Computed values

GeSi₄O₁₀ (F222, no. 22), neutral V_Si, 30-atom cell, from the pure elements / r²SCAN (remark: doubtful: two programs disagree under PBEsol) / ΔE_f 14.12 eV
Sr2HfAlO6 (Fm-3m), neutral Hf vacancy, 40-atom cell, from the pure elements / r²SCAN / ΔE_f 18.39 eV